{"formula": "ruthenium monosilicide", "sg": "Fm-3m", "xc": "HSE06", "remark": "doubtful: it includes the strain energy of another functional's geometry", "ΔE relative to P4/nmm [meV atom⁻¹]": 582.5}
{"formula": "B2 TiNi", "sg": "Pm-3m", "xc": "LDA", "remark": "doubtful", "ΔE relative to P4/nmm [meV atom⁻¹]": -36.69}
{"formula": "δ-tungsten monocarbide", "xc": "RPA@r2SCAN", "ΔE relative to P4/nmm [meV atom⁻¹]": -448.9}
{"formula": "CoNi", "sg": "R-3m", "xc": "HSE06", "remark": "doubtful: it includes the strain energy of another functional's geometry", "ΔE relative to P4/nmm [meV atom⁻¹]": -57.21}